According to r²SCAN+rVV10, one Ti atom on free-standing monolayer 1H-MoSe2 with O in place of one Se of the upper face (remark: not checked against measurements; assumes that the spin changes freely) has an Eb for penetration through the sheet, from the most stable site of 1.68 eV.

At the RPBE on r²SCAN+rVV10 geometries level, one Nb atom on free-standing pristine monolayer 1H-WSe2 (remark: not checked against measurements; assumes that the spin changes freely; a lower state that displaces an atom of the sheet isn't counted) shows an Eb for penetration through the sheet, from the most stable site of 0.75 eV.

According to HSE06+rVV10 on r²SCAN+rVV10 geometries, one Ru atom on defect-free freestanding single-layer 1H-MoTe2 (remark: not checked against measurements) has an Eb for penetration through the sheet, from the most stable site of 2.91 eV.

At the r²SCAN+rVV10 level, one Ta atom on free-standing monolayer 1H-MoS2 with O in place of one S of the upper face (remark: not checked against measurements; a lower state that displaces an atom of the sheet isn't counted) shows an Eb for penetration through the sheet, from the most stable site of 2.94 eV.